First-principles data

Q: What does PBEsol give for C substituting for N (site 2 of 3) in Ga4Al2N3P3 (Cm) (16.7% C)?
A: The lattice constant a is 13.05 Å, the lattice constant b is 3.417 Å, the lattice constant c is 8.474 Å, the mean distance from the doped site to its 4 nearest neighbours is 2.015 Å and the change in volume per atom is -0.014 %.